[DFT-PBE] Zr3TiO6Te2 in Pm (remark: doubtful: the gap is so narrow that the bands may be crossed or inverted): computed lowest direct band-gap energy E_dir = 0.254 eV